First-principles data

When AlCrGeSe5 in P-1 is calculated with r2SCAN+rVV10, the crystal density is 4.45 g/cm³, the energy relative to competing phases is 12 meV atom⁻¹ and the E_coh is 3.82 eV atom⁻¹.

We ran r2SCAN meta-GGA on NaY4Co5C5 in P4_2/m and found that its crystal density is 5.27 g/cm³, its energy relative to competing phases is 197 meV atom⁻¹, its E_coh is 5.41 eV atom⁻¹ and its N(EF) is 0.54 per eV per atom.

We ran r2SCAN meta-GGA on W2NiC2 in Pmm2 and found that its crystal density is 14.25 g/cm³, its energy relative to competing phases is 78 meV atom⁻¹, its E_coh is 7.23 eV atom⁻¹ and its N(EF) is 0.32 per eV per atom.

When Hf2GeO2 in P6_3/mmc is calculated with r2SCAN meta-GGA, the crystal density is 10.53 g/cm³, the energy relative to competing phases is 223 meV atom⁻¹, the E_coh is 6.79 eV atom⁻¹ and the N(EF) is 0.19 per eV per atom.

We ran revTPSS on YMgCu4 in F-43m and found that its crystal density is 6.73 g/cm³ and its N(EF) is 0.43 per eV per atom.

We ran r2SCAN+rVV10 on InSnBSe5 in P-1 and found that its crystal density is 5.63 g/cm³, its energy relative to competing phases is 54 meV atom⁻¹, its E_coh is 3.62 eV atom⁻¹ and its N(EF) is 0.13 per eV per atom.

When Sr2OTe in I-42d is calculated with r2SCAN meta-GGA, the crystal density is 4.60 g/cm³ and the E_coh is 4.52 eV atom⁻¹.

We ran r2SCAN meta-GGA on NbFe2Rh3 in P4/mmm and found that its crystal density is 10.42 g/cm³, its energy relative to competing phases is 26 meV atom⁻¹, its E_coh is 5.71 eV atom⁻¹ and its N(EF) is 0.57 per eV per atom.

When Zn3In2N4 in R-3m is calculated with r2SCAN meta-GGA, the crystal density is 6.22 g/cm³, the energy relative to competing phases is 43 meV atom⁻¹, the E_coh is 3.17 eV atom⁻¹ and the N(EF) is 0.01 per eV per atom.

When LaNbO3 in P2_1 is calculated with r2SCAN+rVV10, the crystal density is 6.64 g/cm³, the energy relative to competing phases is 1 meV atom⁻¹ and the E_coh is 7.20 eV atom⁻¹.

When La2NiSnS6 in P2_1/c is calculated with r2SCAN+rVV10, the crystal density is 4.94 g/cm³, the energy relative to competing phases is 69 meV atom⁻¹ and the E_coh is 5.02 eV atom⁻¹.

When LaSn3Si3 in P-1 is calculated with r2SCAN meta-GGA, the crystal density is 5.63 g/cm³, the energy relative to competing phases is 41 meV atom⁻¹, the E_coh is 4.24 eV atom⁻¹ and the N(EF) is 0.35 per eV per atom.

We ran r2SCAN+U+rVV10 on CoMoF7 in P-1 and found that its crystal density is 4.11 g/cm³ and its energy relative to competing phases is 10 meV atom⁻¹.

We ran r2SCAN+U on NiAs2O4 in P4_2/mbc and found that its crystal density is 4.70 g/cm³ and its energy relative to competing phases is -40 meV atom⁻¹.

We ran r2SCAN meta-GGA on barium digermanide in P-3m1 and found that its crystal density is 5.60 g/cm³, its energy relative to competing phases is 26 meV atom⁻¹, its E_coh is 3.87 eV atom⁻¹ and its N(EF) is 0.10 per eV per atom. When BaGe2 (orthorhombic BaSi2 type, Pnma) is measured, the density is 5.14 g/cm³.

We ran r2SCAN meta-GGA on Mn3TiN3 in Cmc2_1 and found that its crystal density is 5.57 g/cm³, its energy relative to competing phases is 112 meV atom⁻¹, its E_coh is 4.97 eV atom⁻¹ and its N(EF) is 0.29 per eV per atom.

We ran r2SCAN meta-GGA on Be4Ge5As6Po in F-43m and found that its crystal density is 5.29 g/cm³, its energy relative to competing phases is 26 meV atom⁻¹ and its E_coh is 3.55 eV atom⁻¹.

When BaIn2 in Imma is calculated with r2SCAN meta-GGA, the crystal density is 6.23 g/cm³, the energy relative to competing phases is -74 meV atom⁻¹, the E_coh is 2.93 eV atom⁻¹ and the N(EF) is 0.19 per eV per atom.

We ran r2SCAN+rVV10 on vanadium monotelluride in P6_3/mmc and found that its crystal density is 6.49 g/cm³, its energy relative to competing phases is 64 meV atom⁻¹ and its E_coh is 4.29 eV atom⁻¹.

We ran r2SCAN+rVV10 on Zn2ZrTiTe6 in Pm (ISPIN = 1) and found that its crystal density is 6.02 g/cm³, its E_coh is 3.66 eV atom⁻¹ and its N(EF) is 0.167 per eV per atom.

We ran r2SCAN meta-GGA on Y2Mn4C5 in C2/m and found that its crystal density is 5.92 g/cm³, its energy relative to competing phases is 104 meV atom⁻¹, its E_coh is 5.56 eV atom⁻¹ and its N(EF) is 0.38 per eV per atom.

We ran r2SCAN meta-GGA on ScB4 in P4/mbm and found that its crystal density is 3.12 g/cm³, its energy relative to competing phases is 24 meV atom⁻¹, its E_coh is 6.29 eV atom⁻¹ and its N(EF) is 0.11 per eV per atom.

We ran r2SCAN meta-GGA on MgTa in P4/mmm and found that its crystal density is 9.05 g/cm³, its energy relative to competing phases is 372 meV atom⁻¹, its E_coh is 4.47 eV atom⁻¹ and its N(EF) is 0.92 per eV per atom.

When ThTcCo in Imma is calculated with r2SCAN meta-GGA, the crystal density is 11.90 g/cm³, the energy relative to competing phases is 15 meV atom⁻¹, the E_coh is 5.75 eV atom⁻¹ and the N(EF) is 0.75 per eV per atom.